First-principles data

With DD-PBE0, we obtain for CaMgPH (R-3m, No. 166) a calculated smallest direct gap of 3.204 eV.

Calculations on Cs3TlF6 (I4/mmm, No. 139) with DFT-r2SCAN yield a calculated smallest direct gap of 4.628 eV.